Computed values

monoclinic hafnium oxide (P2$_1$/c), substitutional vanadium on the Hf site, charge 0, spin 1/2, about C1 symmetry, nucleus: Hf with 7 O at 2.04 to 2.24 Å, 3.39 Å from the atom with the most spin; PBEsol on HSE06 geometries (remark: hardly checked against measurements for such a metal; the isotropic part lacks core polarization); isotropic component of the ¹⁷⁷Hf hyperfine tensor 14.7 MHz; axial part (A∥ − A$_{iso}$)/2 of the ¹⁷⁷Hf hyperfine tensor 0.62 MHz
the reaction HI* → H* + I* on Mo(110) precovered with 10.7 F per nm², 1.12 nm² cell; RPBE//rev-vdW-DF2 (remark: an adsorbed state may be short-lived; the layer has a lower arrangement that the search missed; the layer rearranges into a higher form than its reference, and a lower one may exist; the saddle is mainly another motion than the bond's breaking; the reactant is unbound in this method, so this means little; the top lies below the separated reactants or products); activation barrier relative to the adsorbed reactant -0.19 eV
the gas-phase ligand exchange Co(tmeda)Cl2 + SiH2I2 → Co(tmeda)ClI + SiH2ClI, tmeda: tetramethylethylenediamine; ωB97M-V//ωB97X-D3(BJ) (remark: not checked against measurements); 298 K reaction enthalpy -30.0 kJ/mol; Gibbs free energy of reaction at 100 °C and 1 bar -32.5 kJ/mol; Gibbs free energy of reaction at 200 °C and 1 bar -33.0 kJ/mol; Gibbs free energy of reaction at 300 °C and 1 bar -33.5 kJ/mol; Gibbs free energy of reaction at 400 °C and 1 bar -34.0 kJ/mol
clean TiN(100), C atom (bonded to O and Ru, and to Ti of the surface; one of 2 alike) of intact adsorbed RuCpEt(CO)2, adsorbed at an areal density of 0.86/nm²; PBEsol ΔSCF on r2SCAN+rVV10 geometries (remark: its lab check passed, but had no case like this); C 1s core-level binding energy relative to E$_F$ (calibrated against one experimental peak) 285.51 eV